DFT results

At the r2SCAN level, TiTa3C (P2_1/m) shows a mass density of 13.05 g/cm³, an E_compound − E_competing phases of 45 meV per atom, a cohesive energy Ec of 7.63 eV atom⁻¹ and a N(EF) of 0.85 per eV per atom.
According to r2SCAN, Mo2Be17 (P63/mmc) has a B0 of 150 GPa.